Crystal  System  Theory  Result
neutral complex [SnF(OH)₃(H₂O)₂] in water  S = 0 state in an octahedral environment  B3LYP-D4/C-PCM with no outer waters  length of the Sn–F bond 2.007 Å; shortest Sn–O(hydroxide) distance 2.012 Å; greatest tin–oxygen distance to coordinated OH⁻ 2.021 Å; shortest Sn–OH2 bond length 2.265 Å; length of the longest tin–water bond 2.287 Å
[SnF₃]− in water  trigonal-pyramidal coordination, total spin 0  B3LYP-D4/C-PCM with no outer waters  length of the Sn–F bond 2.079 Å